{"formula": "CuIr3", "sg": "I4/mmm", "xc": "MACE-MPA-0 (machine-learned potential)", "lowest optical phonon frequency at Γ (imaginary shown as negative) [1/cm]": 105.9}
{"formula": "Ni6Rh2Mn", "sg": "C2/m", "xc": "SevenNet-0 (machine-learned potential)", "ΔEf [eV atom⁻¹]": 0.01}
{"formula": "Ru4SiGe", "sg": "Pmn21", "xc": "LAK", "remark": "doubtful: it includes the strain energy of another functional's geometry", "ΔEf [eV atom⁻¹]": -0.23}
{"formula": "CuCoMg2O6", "sg": "R3", "case": "cell parameters taken from Mg2IrCuO6", "xc": "r²SCAN", "average nearest-neighbor distance [Å]": 1.925, "average distance from the Co site to its 6 nearest neighbors [Å]": 1.889}